DFT results

According to LAK, PbMn2F6 (lead manganese fluoride) (space group P-31m) (alternating spin-up and spin-down (11-20) planes) (remark: doubtful: it includes the strain energy of another functional's geometry) has an energy referenced to the solution from a ferromagnetic initial guess of 2.99 meV per Mn atom.

At the HSE06 hybrid DFT level, Sc5MnPd4 (space group P4/mmm) (no spin) (remark: doubtful: it includes the strain energy of another functional's geometry) shows an energy referenced to the solution from a ferromagnetic initial guess of 1207 meV per Mn atom.